Simulation summary

| compound | symmetry | system | functional | remark | surface energy per unit area [J/m2] |
|---|---|---|---|---|---|
| NaSbF6 (sodium hexafluoroantimonate(V)) | R-3 | (01-12) slab | DFT-r2SCAN | - | 0.15 |
| ScPtAl | I4mm | (103) surface | DFT-r2SCAN | - | 1.33 |
| AuCs2I | Fm-3m | (110) slab | DFT-r2SCAN | - | 0.15 |
| Ir2Si3Te3 | R-3 | (10-11) slab | r2SCAN+D4 | may be polar | 1.08 |
| Cu3O4 | Fm-3m | (111) slab | DFT-r2SCAN | - | 0.72 |
| AuPaTh2As2 | P-3m1 | (01-12) slab | r2SCAN+rVV10 | - | 1.15 |
| CoFe4SiB2 | I4/mcm | (114) slab | DFT-r2SCAN | - | 2.34 |
| Pt2ScTh | Fm-3m | (331) slab | DFT-r2SCAN | perhaps lowered by a distortion | 0.99 |
| NiNb3 | Pm-3n | (221) slab, non-spin-polarized | DFT-r2SCAN | - | 2.54 |
| BaAgCuTiSe4 | I-4 | (001) surface | DFT-r2SCAN | - | 0.25 |
| Lu2BaSe4 | Pnma | (100) slab | DFT-r2SCAN | - | 0.58 |
| ZrNb3Fe8 | I-42d | (103) surface | DFT-r2SCAN | - | 2.71 |
| NiMnTi2GeSi | Pmn21 | (011) slab | r2SCAN+rVV10 | - | 2.37 |
| CuK2P | Cmcm | (110) slab | r2SCAN+rVV10 | - | 0.50 |
| Bi2Ag3RbCs2 | R-3m | (0001) slab | DFT-r2SCAN | may be polar | 0.26 |
| CoCrYSi2 | P4/nmm | (103) slab | DFT-r2SCAN | - | 1.66 |